Computed values

(2×1) phase of H-covered Si(001), reaction SiH3(g) + H* → SiH4(g) (abstraction by a radical) at a surface Ge atom next to Si, 2.36 nm² cell by RPBE//r²SCAN+rVV10 (remark: not checked against measurements) -> energy of the separated products relative to the separated reactants -0.86 eV, pre-desorption reaction energy, from separated reactants to adsorbed products -0.69 eV, E$_{des}$ of the gaseous product -0.17 eV
low-density amorphous InGaZnO$_4$ (5.24 g/cm³), H atom (neighbours Ga at 1.65 Å (which has 4 O), Zn at 1.72 Å (3 O); nearest O at 2.76 and 2.77 Å) at an O vacancy holding one H (charge -1; as H on metal; the missing O was bonded to 1 In, 1 Ga and 1 Zn; nearest metals Ga at 1.7 Å, Zn at 1.9 Å, Zn at 2.9 Å, In at 3.2 Å and In at 3.6 Å) by r²SCAN (remark: such values missed their lab check, which had only other elements; a learned potential made the glass; it may ionize in a larger cell; metals trap two of the electrons, and in HSE06 such forms are almost never as stable as charge +1) -> nuclear quadrupole coupling constant C_Q of ²H 0.084 MHz, electric field gradient asymmetry parameter 0.11
bare RuO$_2$(110) surface, reaction H2 → H* + H*, 1.18 nm² cell by r²SCAN+rVV10 (remark: r2SCAN+rVV10's magnetism here may be an artefact) -> r(H–O) for the bond formed, product structure 0.97 Å
Mo(110) with adsorbed cyclo-C(CH)CHCHCHCHCH by optB88-vdW//rev-vdW-DF2 (remark: the same calculation in rev-vdW-DF2 missed its lab check) -> formation energy w.r.t. CH$_4$(g) + H$_2$(g) 5.00 eV
α-Al2O3 in R-3c, Sc on Al's site, neutral, 1e20 defects/cm³, 300 K, relaxation-time approximation by HSE06 (partly with r²SCAN force constants) + T-matrix and Boltzmann transport (remark: the same calculation in r2SCAN missed its lab check) -> ν at 50% cumulative κ$_L$ 4.5 THz, phonon mean free path at 50% cumulative thermal conductivity 56 nm
bare NiAl(110), surface Ni atom (bonded to 6 Al and 4 Ni, and to O of the adsorbate; 0.2 Å below the adsorbate-free surface's top heavy atom) beside reacted Cr(CO)6 (split into C5CrO5 (on Al and Ni) and CO (on Ni)), coverage 1.08 per nm² by r²SCAN ΔSCF on r²SCAN+rVV10 geometries (remark: its lab check passed, but had no case like this; other products may be lower) -> Ni 2p3/2 binding energy (referenced to the Fermi level, calibrated to one measured line) 852.34 eV, E$_B$(Ni 2p3/2) − E$_B$(substrate Ni 2p3/2) -0.53 eV, initial-state part of BE(Ni 2p3/2) − BE(substrate Ni 2p3/2) -0.30 eV, screening component of the substrate-referenced nickel 2p3/2 binding-energy shift -0.23 eV
CH$_2$C(CH)CH$_2$ adsorbed on the Ru(0001) surface precovered with 12.6 × 10^14 O atoms/cm², 1.59 nm² cell by r²SCAN+rVV10//rev-vdW-DF2 (remark: the same calculation in rev-vdW-DF2 missed its lab check on clean surfaces; the clean surface's cell may differ in width) -> ΔΔE_ads vs. clean surface (positive = weaker binding) 1.62 eV
YH$_2$⁺ + NH$_2$ + 2e⁻ channel in electron ionization of gas-phase YH$_2$(NH$_2$) by ωB97M-V//ωB97X-D3(BJ) (remark: not checked against measurements) -> 0 K thermochemical threshold energy 10.56 eV
Cl$_2$ adsorbed on silicon (100)-(2×1) terminated with one Cl per dimer atom, coverage 0.85 per nm², intact by rev-vdW-DF2//r²SCAN+rVV10 (remark: not checked against measurements; at best metastable, as a reacted form is lower in r2SCAN+rVV10) -> adsorption energy, negative when adsorption is favourable -0.16 eV
the reaction Ru(cyclo[CCHCHCHCHCH])* → Ru* + cyclo[CCHCHCHCHCH]* on Ru/Si-terminated CsCl-type RuSi(110) by harmonic transition-state theory on r²SCAN+rVV10//rev-vdW-DF2 (remark: the same calculation in rev-vdW-DF2 missed its lab check on barriers) -> log10 of the forward rate constant in s⁻¹ at 200 °C -1.8, log10 of the forward rate constant in s⁻¹ at 300 °C 0.7, log10 of the forward rate constant in s⁻¹ at 400 °C 2.5, log10 k$_b$ (s⁻¹ per site, unit coverages) at 300 °C 5.1
gas-phase reaction RuCp2 + H2 → RuCpH + CpH by CCSD(T)//PBE0-D3(BJ) (remark: not checked against measurements) -> enthalpy of reaction at 298 K 374.6 kJ mol⁻¹
beta-Si3N4 in P63/m, O on N's site next to a vacancy of N, charge +1, spin 1/2, on the N site with 3 Si at a mean 1.73 Å and the N site with 3 Si at a mean 1.74 Å, about Cs symmetry, nucleus: N with 3 Si at 1.71 to 1.73 Å, 2.79 Å from the atom with the most spin by HSE (remark: this charge is never the stable one) -> smallest-magnitude principal value of the ¹⁴N hyperfine tensor 20.7 MHz, intermediate-magnitude principal value of the ¹⁴N hyperfine tensor 21.1 MHz, largest-magnitude principal component of the nitrogen-14 hyperfine interaction 41.2 MHz, core-polarization contribution to the ¹⁴N isotropic hyperfine coupling constant -6.42 MHz
NiCp2 adsorbed on α-cristobalite SiO2(101) with 4.9 single silanols per nm², coverage 0.61 per nm², intact by HSE06-D3//r²SCAN+rVV10 (remark: the same calculation in r2SCAN+rVV10 missed its lab check) -> adsorption energy, negative when adsorption is favourable -0.73 eV
Cu(hfac)2 adsorbed on Al-terminated θ-CuAl2(001) precovered with 3.8 C2H5 per nm², 1.83 nm² cell, hfac: hexafluoroacetylacetonate by RPBE//rev-vdW-DF2 (remark: the same calculation in rev-vdW-DF2 missed its lab check on clean surfaces; the surface itself rearranges) -> surface binding energy of the adsorbate, E$_b$ (negative if bound) 0.81 eV
Ba2MgIr4Ge4 in Cmcm, r2SCAN structure, axes b < a < c by HSE -> specific Sharvin conductance, (001) plane 0.268 ×10¹⁵ S/m², specific Sharvin conductance, (100) plane 0.261 ×10¹⁵ S/m², specific Sharvin conductance, (010) plane 0.0845 ×10¹⁵ S/m², specific Sharvin conductance, (110) plane 0.157 ×10¹⁵ S/m², specific Sharvin conductance, (101) plane 0.268 ×10¹⁵ S/m², specific Sharvin conductance, (011) plane 0.159 ×10¹⁵ S/m²
cubic Y$_2$O$_3$, $\mathrm{B_{i}}$ migration, path: the lowest for long-range travel, charge +3 by HSE (remark: not checked against measurements) -> diffusion energy barrier 2.27 eV
a shorted capacitor of wurtzite Al0.67Sc0.33N (0001) between Ti-ended TiN(111) electrodes, 8 cation planes thick, ordered alloy with zigzag chains of the rarer cation, rock-salt TiN strained to fit the film, abrupt single-domain model, with 1 N added for each outermost cation at its top interface by RPBE on r²SCAN+rVV10 geometries (remark: not checked against measurements; the electrode is strained by up to 5.6%; an electrode reconstructed; such voltages were far off in lab checks, mostly with the wrong sign) -> built-in potential at zero displacement field (top minus bottom electron barrier) 0.83 V
the reaction Rh(EtCp)* + O* → Rh(cyclo[C(CHCH3)CHCHCHCH])* + OH* on Rh(111) by harmonic transition-state theory on RPBE//rev-vdW-DF2 (remark: the barrier may be too low, as DFT didn't follow the whole path) -> lg(k$_f$/s⁻¹) at 200 °C, site-normalised, unit coverages 2.5, lg(k$_f$/s⁻¹) at 300 °C, site-normalised, unit coverages 4.3, lg(k$_f$/s⁻¹) at 400 °C, site-normalised, unit coverages 5.6, log10 k$_b$ (s⁻¹ per site, unit coverages) at 300 °C 12.2
hydroxylated monoclinic HfO$_2$(001) surface with a bridging OH density of 7.6 nm⁻², reaction O-H* + MoO2Cl2 → O-MoO2Cl* + HCl (first ligand exchange), 1.06 nm² cell by HSE06-D3(BJ)//r²SCAN+rVV10 (remark: r2SCAN+rVV10 missed its lab check on barriers; a lower path may exist) -> activation energy from the adsorbed state 1.86 eV, relative energy of the transition state (zero = separated reactants) -0.36 eV, E$_a$,rev (from adsorbed products) 1.52 eV
rutile GeO$_2$ in P4$_2$/mnm, tetragonal, germanium–oxygen divacancy (VGe–VO), charge -1, spin 1/2, about Cs symmetry, nucleus: Ge with 6 O at 1.74 to 1.96 Å, 1.91 Å from the atom with the most spin by DD-PBE0 on HSE06 geometries -> C$_Q$(⁷³Ge) 36.2 MHz, net unpaired spin inside the atomic Voronoi polyhedron -0.008 electrons
dissociation of adsorbed IrH(PF$_3$)$_2$ into adsorbed Ir(PF$_3$)$_2$ and H on Ir(111) by harmonic transition-state theory on rev-vdW-DF2 (remark: this method missed its lab check on barriers) -> log10 of the forward rate constant in s⁻¹ at 200 °C 11.5, log10 of the forward rate constant in s⁻¹ at 300 °C 11.8, log10 of the forward rate constant in s⁻¹ at 400 °C 12.0, log10 k$_b$ (s⁻¹ per site, unit coverages) at 300 °C 12.0
one Ni atom on a substrate-free 1T-HfS$_2$ single layer with an isolated S vacancy in the upper atomic plane of S by HSE06+rVV10 on r²SCAN+rVV10 geometries (remark: the same calculation in r2SCAN+rVV10 missed its lab check) -> depth of the deepest binding site below the free-atom energy (positive if bound) 3.75 eV, transition-state energy relative to the isolated atom, for passage through the sheet -2.07 eV, energy of the lowest-energy site referenced to the adatom on the pristine sheet -0.41 eV, energy change from an adatom on the pristine sheet to the transition state for crossing the sheet 1.27 eV
cation–anion codoped Pca2₁ ZrO$_2$ (Nb on 3.12% of cation sites, N on 1.56% of anion sites), stress-free, one quasi-random Zr31NbO63N cell, uniform polarization reversal with oxygen crossing the cation planes, through Pbcm by GGA-PBEsol (remark: not checked against measurements) -> energy barrier for polarization reversal 131.9 meV per formula unit, energy difference between the reversed and initial states at fixed dopant positions 3.9 meV per formula unit, half of the polarisation reversal 2P_s along the c-axis 66.0 μC/cm2
phosphorus–copper neutral-atom pair in isolation, lowest electronic state found, head-on collision, by centre-of-mass energy by scalar-relativistic ωB97M-V (remark: not checked against measurements) -> r$_{min}$ at 1000 eV 0.4704 Å, r$_{min}$ at 3000 eV 0.3154 Å